Computed values

| formula | system | method | remark | result |
|---|---|---|---|---|
| hydroxylated α-Al2O3(0001), with 15.3 bridging OH per nm² | surface O atom (bonded to 2 Al, and to Al of the adsorbate; accepting an H bond from O; level with the adsorbate-free surface's top heavy atom) beside the adsorbed product of the step O-AlMe2* + O3 → O-AlMe(CH2-OOOH)* (earlier: AlMe3 monomer binds at O-H and loses Me as CH4), coverage 0.73 per nm² | PBEsol ΔSCF on r2SCAN+rVV10 geometries | its lab check passed, but had no case like this; the product may have lower forms | BE(O 1s) relative to E_vac of the surface prior to adsorption (single-line experimental calibration) 534.03 eV; ΔE_B(O 1s) relative to the substrate line -0.31 eV |
| CCHCH(O)CHC on Ir(111) | - | rev-vdW-DF2 | this method missed its lab check | energy of formation from CH4(g), H2O(g) and H2(g) 5.48 eV |
| a-InGaZnO4 at a low density of 4.75 g/cm³ | O atom (bonded to 2 In and 1 Ga; 2.75 Å from the defect) at interstitial H (charge -1; as H on metal; nearest metals In at 1.8 Å, Ga at 2.7 Å, Zn at 2.8 Å, Ga at 3.1 Å and In at 3.3 Å) | LAK on r2SCAN geometries | such values missed their lab check; a learned potential made the glass; usually not the lowest form at this charge | electric quadrupole coupling constant C_Q of the O-17 nucleus 4.51 MHz |
| SiH2(NEt2)2 adsorbed on α-cristobalite SiO2(101) with 2.4 OSiMe3 and 2.4 OH per nm² | molecular adsorption, coverage 0.61 nm⁻² | r2SCAN+rVV10 | one of several forms of this termination | slab deformation energy 0.05 eV; adsorbate deformation energy 0.05 eV; interaction energy of the strained adsorbate and surface in the distortion/interaction analysis -0.75 eV; change in nonlocal dispersion energy on adsorption -0.58 eV |
| clean Mo(110) surface | HfCl4 adsorbed, 1.12 nm² surface unit cell | r2SCAN+rVV10 | - | molecular adsorption energy (negative if bound) -3.23 eV |
| O2 dissociation (O2* → 2 O*) on Ru(0001) with 1.9 preadsorbed Cp ligands per nm² | 1.59 nm² surface supercell | RPBE//rev-vdW-DF2 | not checked against measurements; an adsorbed state may be short-lived | ΔE_rxn (species adsorbed separately) -3.28 eV |
| the reaction O2* → 2 O* on Co/Si-terminated CoSi(100) | - | optB88-vdW//rev-vdW-DF2 | not checked against measurements | ΔE_rxn (species adsorbed separately) -3.52 eV |
| otherwise clean Si(001)-2×1 | reaction PH2* → PH* + H* (decomposition of an adsorbed fragment; the group's H moves to a surface Si atom that is two bonds from its site, and its P atom bonds to a surface Si atom that is two bonds from its site) at the two atoms of one dimer (Ge-PH2 and Ge-H), 2.36 nm² cell | r2SCAN+rVV10 | this method missed its lab check on barriers; a bare dimer is flat rather than buckled in some state | barrier height 0.85 eV; activation energy of the reverse reaction 1.31 eV |